gas-phase dissociative ionization e⁻ + SiEt2 → SiEt + C2H5⁺ + 2 e⁻
functional: r2SCAN-D4//ωB97X-D3(BJ)
remark: not checked against measurements
thermochemical onset at 0 K: 10.99 eV

indium zinc oxide (amorphous, 1 In per 5 Zn), In atom (neighbours O at 2.06, 2.08, 2.10, 2.16 and 2.18 Å; nearest metal Zn at 2.90 Å; 2.93 Å from the defect) at an O vacancy (charge +2; the missing O was bonded to 3 In; nearest metals In at 2.1 Å, In at 2.3 Å, In at 2.9 Å, Zn at 2.9 Å and Zn at 3.1 Å)
functional: HSE06 ΔSCF on r2SCAN geometries
remark: not checked against measurements; a learned potential made the glass; includes a lasting rearrangement of the glass; without the cell's charged background, about 0.2 eV higher per unit of positive charge
In 3d BE shift vs. mean In BE of the defect-free film: -0.43 eV

gallium zinc oxide (amorphous, 1 Ga per 2 Zn), O atom (bonded to 1 Ga and 3 Zn; 2.85 Å from the defect) (the lower in coupling of 2 such) at an O vacancy holding two H (charge +2; as one H on metal and a hydroxyl; the missing O was bonded to 2 Ga and 1 Zn; nearest metals Ga at 1.8 Å, Ga at 1.9 Å, Zn at 2.3 Å, Zn at 2.7 Å and Zn at 3.6 Å)
functional: HSE06 on r2SCAN geometries
remark: such values missed their lab check; a learned potential made the glass
¹⁷O QCC (C_Q): -2.80 MHz

baddeleyite-type HfO2, interstitial H atom next to an O self-interstitial, charge 0, spin 1/2, about C1 symmetry, nucleus: Hf with 7 O at 2.03 to 2.26 Å, 2.19 Å from the atom with the most spin
functional: DD-PBE0 on HSE06 geometries
remark: this charge is never the stable one; the isotropic part lacks core polarization
isotropic hyperfine coupling constant of ¹⁷⁷Hf: -13.1 MHz
axial hyperfine constant b of hafnium-177 with A∥ = a + 2b: -0.65 MHz

OH-terminated α-cristobalite SiO2(101) bearing 4.9 single Si–OH groups per square nanometer, O atom (in C3H9O3Si; bonded to H and O; accepting an H bond from O, donating an H bond to O) of the adsorbed product of the step O-SiMe3* + O3 → O-SiMe2(CH2-OOOH)* (earlier: SiMe3(NMe2) binds at O-H and loses NMe2 as HNMe2), areal coverage of 0.61 per square nanometer
functional: PBEsol ΔSCF on r2SCAN+rVV10 geometries
remark: not checked against measurements; the product may have lower forms; less sure, as electrons probably drifted into a level that the hole pulls down
ΔBE(O 1s) vs. O bonded to O in O3(g): -2.09 eV

intermediate in the aqueous cleavage of the Ga-O bond of Ga(OH)F(H2O)-OGa(OH)2(H2O) (a cluster model of Ga2O3) by HF with H3O⁺, 3 further explicit waters, etchant at 1 mol/L, its parts already together, a path on which the metal first binds the new group; at this point: with the bond whole and a new group other than water on the metal
functional: ωB97M-V/SMD//B3LYP-D4
bond order (Wiberg) of the Ga–O linkage to the departing fragment: 0.42
IAO atomic charge at the Ga centre: 1.38 e
IAO atomic charge on the departing O atom: -0.82 e

Y-doped m-HfO2 (P21/c), 6.25 cat% Y, with 1.56% compensating O vacancies, stress-free, Hf30Y2O63 SQS supercell, one configuration
functional: r2SCAN+rVV10
remark: not checked against measurements
calculated band gap Eg (counting any defect levels): 3.99 eV

pristine TiN(100), reaction hexyne → C6H10* (in which its C bonds to the surface's N; hexyne = 3-hexyne), slab cell with a surface area of 1.16 nm²
functional: optB88-vdW//r2SCAN+rVV10
remark: not checked against measurements
reaction energy before product desorption, relative to the separated reactants: -0.73 eV

the gas-phase dissociation CoOBr2⁻ → CoBr2 + O⁻
functional: ωB97M-V//ωB97X-D3(BJ)
remark: not checked against measurements; unsure, as CCSD(T) disagrees; the double hybrid and the other functionals disagree
dissociation energy at 0 K: 4.64 eV

bare Co(0001), HfCl4 adsorbed, 0.84 nm² cell
functional: r2SCAN+rVV10
closest approach of the molecule's Hf to any surface Co atom: 2.31 angstrom
closest approach of the molecule's Cl to any surface Co atom: 2.52 angstrom
largest relative Hf–Cl bond length change (elongation) in the adsorbed molecule: 11 %
net Bader charge of the adsorbed molecule: -0.55 e

NiAl (Pm-3m), Ar trapped at a vacancy of Al, Ar next to 8 Ni and 6 Al
functional: r²SCAN
Ar vibrational energy ħω (lowest of three modes, frozen host lattice): 23 meV
ħω_2 of Ar in the frozen host (ω1 ≤ ω2 ≤ ω3): 23 meV
highest of the three localised-mode energies of argon (frozen host): 23 meV

amorphous 1:1:4 indium-gallium-zinc oxide, Zn atom (with a share of the trapped electrons; neighbours O at 1.94 and 2.06 Å; nearest metal Zn at 2.50 Å; 1.07 Å from the defect) at an O vacancy holding one H (charge -1; as H on metal; the missing O was bonded to 4 Zn; nearest metals Zn at 1.1 Å, Zn at 1.6 Å, Zn at 2.2 Å, Zn at 3.2 Å and Zn at 3.3 Å)
functional: r2SCAN ΔSCF
remark: not checked against measurements; a learned potential made the glass; metals trap two of the electrons, and in HSE06 such forms are almost never as stable as charge +1; includes a lasting rearrangement of the glass; without the cell's charged background, about 0.2 eV higher per unit of positive charge
Zn 2p BE shift vs. mean Zn BE of the defect-free film: 0.37 eV